DFT results

Compound & Case & Method & Remark & Result \\
\hline
oxidative attack of aqueous H$_2$O$_2$, together with HF, on the Si–Ge bond of the SiGe model cluster Si(GeH$_3$)$_3$-GeH$_3$ & 3 extra waters included explicitly, relative to the preassociated etchant at 1 M, single-step oxidation path & ωB97M-V/SMD//B3LYP-D4 & this method missed its lab check & ΔG(separated reactants → reactant complex) at 25 °C 24.2 kJ mol⁻¹; Gibbs energy of the transition state relative to the separated reactants (Si-O forms, Ge-O forms, Si-Ge breaks, O-O breaks and 4 H transfers, 25 °C) 148.0 kJ mol⁻¹; product-complex free energy at 25 °C, referenced to the free reactants -387.9 kJ mol⁻¹ \\
a-InZnO (In:Zn = 1:3) & O atom (bonded to 1 In and 3 Zn; 2.49 Å from the defect) at an O vacancy holding one H (charge -1; as H on metal; the missing O was bonded to 2 In and 2 Zn; nearest metals Zn at 1.9 Å, In at 1.9 Å, Zn at 2.1 Å, In at 2.4 Å and Zn at 2.7 Å) & LAK on r2SCAN geometries & such values missed their lab check; a learned potential made the glass; it may ionize in a larger cell; metals trap two of the electrons, and in HSE06 such forms are almost never as stable as charge +1; the sign means little, as η is near 1 & ¹⁷O C_Q 1.13 MHz \\
Ge(110) surface with each topmost Ge atom bonded to one H atom & etch step (*Ge)(*GeH)2GeF + HF(g) + HF(g) → (*GeH)2GeF2 + *GeH + HF(g) (HF breaking the Ge-Ge back bond, with a second HF as the proton's relay), 1.36 nm² slab model & r2SCAN+rVV10 & not checked against measurements & pre-reaction coadsorption energy of the two molecules (negative values indicate binding) -0.93 eV; reaction energy ΔE$_r$ (free reactants → free products) -0.05 eV; E(adsorbed products) − E(separated reactants) -0.45 eV; E$_{des}$ of the gaseous product 0.40 eV \\
otherwise hydrogen-covered silicon (110) face & band of the bend of SiH bonded to three Si (4 modes per cell) at the reacting site after the step H2O(g) → OH* + H* (at two bonded surface atoms (bare Si and bare Si)), A$_{cell}$ = 1.3 nm² & rev-vdW-DF2 & not checked against measurements; the product may have lower forms & out-of-plane IR intensity per cell 2.8 km/mol \\
an N vacancy with added H near the interface of SiO2 on GaN(1-100) & 0.5 Å into the GaN from interface 1 & DFT-HSE06 & one site in one model; the passivant doesn't stay bonded at the defect; this method missed its lab check & isotropic hyperfine coupling constant A$_{iso}$ of the 69Ga nucleus with the most spin density, charge state -1 1598.5 MHz \\
Ru(0001)-(2×2) with 0.25 ML of O in hcp sites & N atom (bonded to O and Co) of intact adsorbed Co(CO)3(NO), adsorbate coverage of 0.99 per nm² & r2SCAN+rVV10 & - & bond length d(N-O) 1.15 Å; bond length d(N-Co) 1.63 Å; height above the topmost non-hydrogen atom of the adsorbate-free surface 2.7 Å \\
amorphous phase of InGaZnO$_4$ & reaction Zn-O + H2S → Zn-SH + H-O of one molecule with one Zn-O bond, for the bond that gave the lowest TS in the search & rev-vdW-DF2 on r2SCAN+rVV10 geometries & barely checked against measurements; a learned potential made the glass; probably about 0.2 eV too low, to judge by coupled cluster on molecules; the search is unsure in glasses with a metal; the molecule may have easier ways to react; the attacked bond doesn't fully break; includes the molecule's move from another atom, where it may react more easily & barrier height from the molecule's lowest-energy configuration adjacent to the bond 0.17 eV \\
α-quartz SiO2(10-10) with 7.6 vicinal silanols per nm² & C atom (bonded to 3 H and In; one of 3 alike) of intact adsorbed InMe3, coverage 0.76 per nm² & HSE06 ΔSCF on r2SCAN+rVV10 geometries & not checked against measurements & C 1s core-electron binding energy shift (ΔCEBE) from C attached to 3 H and one In in gaseous Me3In -0.40 eV \\
amorphous In-Ga-Zn oxide (In:Ga:Zn = 3:2:1) & O atom (neighbours Ga at 2.02 Å (which has 4 O), In at 2.17 Å (6 O), In at 2.23 Å (6 O), In at 2.23 Å (5 O); 2.44 Å from the defect) at an O vacancy holding one H (charge +1; as H on metal; the missing O was bonded to 2 In and 1 Ga; nearest metals Ga at 1.8 Å, In at 2.2 Å, In at 2.3 Å, In at 3.6 Å and Ga at 3.7 Å) & HSE06 on r2SCAN geometries & such values missed their lab check; a learned potential made the glass & ¹⁷O C_Q 3.30 MHz; electric field gradient asymmetry parameter 0.41 \\
gas-phase addition W((CH3)3CN)2(N(CH3)2)2 + HCl → W((CH3)3CNH)((CH3)3CN)(N(CH3)2)2Cl & - & PBE0-D3(BJ)//ωB97X-D3(BJ) & not checked against measurements & activation enthalpy ΔH‡ at 298 K for the singlet pathway from isolated reactants -45.9 kJ mol⁻¹ \\
overlayer of Al$_2$O$_3$ on (001)-oriented In$_{0.5}$Ga$_{0.5}$As terminated by cations & Ga atom (bonded to 1 O at 1.83 Å and 2 As at 2.40 to 2.49 Å; 0.0 Å from the defect's centre; 0.8 Å into the In0.5Ga0.5As from the interface) at a Ga dangling bond (backed by two As and one O) (charge +1; 0.8 Å into the In0.5Ga0.5As from the interface) in a stack & HSE06 ΔSCF & atoms' shifts narrowly missed their lab check; one small model of the interface; the alloy is an ordered stand-in & Ga 2p core-level shift relative to the same atom in the defect-free structure 1.22 eV \\
monoclinic hafnium oxide & Ti$_\text{Hf}$–Li$_\text{i}$ complex, charge 0, spin 1/2, about C1 symmetry, nucleus: Ti with 7 O at 2.02 to 2.41 Å and 1 Li at 2.31 Å, part of the defect and with the most spin & PBEsol on HSE06 geometries & transition-metal guests' couplings missed their lab check; the orbital term is left out, and may be large & axial component of the ⁴⁷Ti hyperfine tensor, (A∥ − a$_{iso}$)/2 -14.6 MHz \\